{"compound": "Al2IrFe", "space_group": "Fm-3m", "method": "r²SCAN + spin-orbit coupling", "magnetic anisotropy constant [MJ/m³]": 0.77, "magnetic anisotropy energy [meV per magnetic atom]": 0.24}
{"compound": "MAB phase AlMn2B2", "method": "r²SCAN + spin-orbit coupling", "magnetic anisotropy constant [MJ/m³]": 0.24, "magnetic anisotropy energy [meV per magnetic atom]": 0.037}